Calculated properties

1. Al2Te3 (Cc), (010) surface, 6.3 Å film: sX-LDA calculated minimum direct band gap 1.513 eV; vs expt.: bulk Al2Te3 (hexagonal, P63mc): band gap 2.2 eV
2. orthorhombic MgCd2O3(100) surface (No. 36), film thickness 10.5 Å: hybrid DFT (HSE06) calculated minimum direct band gap 2.489 eV
3. tetragonal RbIn4I5 (No. 87): hybrid DFT (HSE06) calculated minimum direct band gap 2.409 eV
4. YbF3 (Pnma), (010) surface, 6.8 Å film: DFT-PBEsol (remark: 4f levels left out) calculated minimum direct band gap 6.824 eV
5. In4S2Se3Te (Pm), sheet, 2 layers: r2SCAN+D3(BJ) calculated minimum direct band gap 0.532 eV
6. rhombohedral CaHgBr2(11-20) surface (No. 166), film thickness 4.1 Å: r2SCAN+SOC calculated minimum direct band gap 3.691 eV
7. monoclinic ordered ZrSe1.5Te0.5 (No. 8), two-dimensional structure, 1 monolayer: TASK calculated minimum direct band gap 0.679 eV
8. In2HfO5, (001) slab, slab thickness of about 11 Å, indexed in the ordered cell, In atoms nearest the surface replaced with Sc: vdW-DF calculated minimum direct band gap 3.151 eV
9. GaS2 (P-1): r2SCAN+D3(BJ) calculated minimum direct band gap 1.442 eV
10. RbScO2, (110) slab, slab thickness of about 10 Å, indexed in the ordered cell, Rb atoms nearest the surface replaced with Na: DFT (LDA) calculated minimum direct band gap 2.840 eV
11. monoclinic ordered Mg0.5Hg0.5O(001) surface (No. 15), film thickness 8.0 Å: HISS calculated minimum direct band gap 4.819 eV
12. Na5InO4 (Pmmn): hybrid DFT (HSE06) calculated minimum direct band gap 3.307 eV